Calculated properties

With PBE0-D3(BJ) on a saddle from the learned potential OrbMol-v2, we obtain for the gas-phase abstraction NbH3Cp2 + O → NbH2Cp2 + OH (remark: not checked against measurements; DFT didn't confirm this saddle) an electronic energy of the transition state with respect to the separated reactants, triplet pathway of -5.1 kJ/mol.
With PBE0-D3(BJ) on a saddle from the learned potential OrbMol-v2, we obtain for the gas-phase oxidative insertion of Ru(tmm)(CO)₂ into PH₃ to form RuH(PH₂)(tmm)(CO)₂ (tmm: trimethylenemethane) (remark: not checked against measurements; DFT didn't confirm this saddle) an electronic energy of the transition state with respect to the separated reactants, triplet pathway of 87.2 kJ/mol.
Calculations on the gas-phase ligand exchange PtH(CH3)(CO)2 + AlH3 → PtH2(CO)2 + AlH2(CH3) with ωB97M-V on a saddle from the learned potential OrbMol-v2 (remark: not checked against measurements; DFT didn't confirm this saddle) yield an electronic energy of the singlet transition state relative to the separated reactants of -52.2 kJ/mol.
With PBE0-D3(BJ) on a saddle from the learned potential OrbMol-v2, we obtain for the gas-phase oxidative-addition pathway from RhCl(CO)₂ + Cl₂ to RhCl₃(CO)₂ (remark: not checked against measurements; DFT didn't confirm this saddle) an electronic energy of the singlet transition state relative to the separated reactants of -26.0 kJ/mol.
With ωB97M-V on a saddle from the learned potential OrbMol-v2, we obtain for the gas-phase oxidative addition Rh(MeCp) + SiHCl3 → RhH(SiCl3)(MeCp) (remark: not checked against measurements; DFT didn't confirm this saddle) a transition-state electronic energy relative to the separated reactants, triplet path, step 2 of 2 of -132.3 kJ/mol.